formula, symmetry, system, functional, DOS within ~0.2 eV of E_F [states/eV per atom]
hexagonal MoRuGe (11-20), "P-6m2, hexagonal", 6.3 Å film, r2SCAN+D3(BJ)+SOC, 0.767